First-principles data

Compound	System	Method	Remark	Result
dissociation of adsorbed MoO2I2 into adsorbed MoO2I and I on CO-precovered Mo(321) (7.2 CO per nm²)	in-plane cell area 1.11 nm²	optB88-vdW//rev-vdW-DF2	the same calculation in rev-vdW-DF2 missed its lab check on clean surfaces' barriers; the layer rearranges into a higher form than its reference, and a lower one may exist; it may split as it lands; the saddle has no imaginary mode on a rigid slab; the surface itself rearranges	activation barrier from the adsorbed reactant 0.05 eV
reaction Ir(acac)(CO)2* → Ir(CO)2* + acac* on Ir(211) precovered with 1.6 acac per nm²	1.82 nm² cell, acac: acetylacetonate	optB88-vdW//rev-vdW-DF2	the same calculation in rev-vdW-DF2 missed its lab check on clean surfaces' barriers; the layer rearranges into a higher form than its reference, and a lower one may exist; the layer has a lower arrangement that the search missed; the barrier may be too high, as the path starts above the reactants' lowest state; the search may have missed a lower arrangement of the layer	activation barrier from the adsorbed reactant 0.40 eV
dissociation of adsorbed CH3CH(CH3)OH into adsorbed CH3CH(CH2)OH and H on CH2CHCHCH2-precovered Ru(0001) (2.0 CH2CHCHCH2 per nm²)	in-plane cell area 1.02 nm²	optB88-vdW//rev-vdW-DF2	the same calculation in rev-vdW-DF2 missed its lab check on clean surfaces' barriers	activation barrier from the adsorbed reactant 0.89 eV; energy of the transition state less that on the clean surface, both relative to the gas 0.31 eV
reaction Al(CH3)3* → Al(CH3)2* + CH3* on Rh(111) precovered with 1.3 acac per nm²	1.57 nm² cell, acac: acetylacetonate	r²SCAN+rVV10//rev-vdW-DF2	the same calculation in rev-vdW-DF2 missed its lab check on clean surfaces' barriers; the slab's lower magnetic state isn't used; the top lies below the separated reactants or products	activation barrier from the adsorbed reactant -0.01 eV; energy of the transition state relative to the gas-phase reactant -2.58 eV
reaction Hf(N(CH3)2)3(NH3)* → Hf(N(CH3)2)2(NH3)* + N(CH3)2* on Hf/N-terminated HfN(100)	-	rev-vdW-DF2	this method missed its lab check	activation barrier from the adsorbed reactant 0.66 eV
the reaction CH3CCHC* → CH2CCHC* + H* on Al/Cu-terminated θ-CuAl2(101)	-	optB88-vdW//rev-vdW-DF2	the same calculation in rev-vdW-DF2 missed its lab check	activation barrier from the adsorbed reactant 1.53 eV
the reaction Al(N(CH3)2)F* → Al(N(CH3)2)* + F* on Al-terminated NiAl(100)	-	r²SCAN+rVV10//rev-vdW-DF2	the same calculation in rev-vdW-DF2 missed its lab check	activation barrier from the adsorbed reactant 0.61 eV
dissociation of adsorbed SiHCl3 into SiCl3* and H* on the Ni/Si-terminated (111) surface of NiSi at a Cp precoverage of 1.9 nm⁻²	in-plane cell area 1.54 nm²	RPBE//rev-vdW-DF2	the saddle is mainly another motion than the bond's breaking; the reactant is unbound in this method, so this means little	activation barrier from the adsorbed reactant 0.47 eV
RuCl2(CO)3* dissociation to RuCl(CO)3* + Cl* over Al-precovered, Al-terminated RuAl(100) (14.9 adatoms/nm²)	in-plane cell area 1.07 nm²	r²SCAN+rVV10//rev-vdW-DF2	the same calculation in rev-vdW-DF2 missed its lab check on clean surfaces' barriers; it may split as it lands; the layer is metastable; a lower path, on which other bonds change too, may exist	activation barrier from the adsorbed reactant 1.02 eV
Si3H8* dissociation to SiH3SiHSiH3* + H* on the (110) face of Si-terminated Mo3Si carrying 3.7 PF3 per nm²	in-plane cell area 1.35 nm²	rev-vdW-DF2	this method missed its lab check on clean surfaces' barriers; the layer rearranges into a higher form than its reference, and a lower one may exist; the barrier may be too high, as the path starts above the reactants' lowest state	activation barrier from the adsorbed reactant 0.84 eV; reverse activation barrier from the separately adsorbed products 0.95 eV
CH3NC(CH2)NCH2* → CH3NC(CH2)N* + CH2* on the Al/Cu-terminated η2-CuAl(001) surface, indexed with b < c < a	-	r²SCAN+rVV10//rev-vdW-DF2	the same calculation in rev-vdW-DF2 missed its lab check	activation barrier from the adsorbed reactant 1.52 eV